Q: What does r2SCAN meta-GGA give for phosphorus on the silicon site complexed with gallium on the silicon site in 4H-SiC (4H structure, net charge 0, Cs-symmetric geometry)?
A: The mean separation of the defect's phosphorus atom from 4 neighbouring carbon atoms is 1.815 Å and the total magnetic moment (spin contribution) is 0 μ_B.